First-principles data

We ran LDA on GeSb2Se2Te2 in R3m (remark: doubtful: it includes the strain energy of another functional's geometry) and found that its formation energy is -0.14 eV/atom.